Simulation summary

At the r²SCAN level, the Vac_As–Be_Ga pair in cubic gallium arsenide (defect charge 0, Cs point symmetry) shows a mean distance from Be to 3 As neighbours (for the defect's Be, 64-site cell, one k-point) of 2.216 Å and a net spin moment of 0 μB.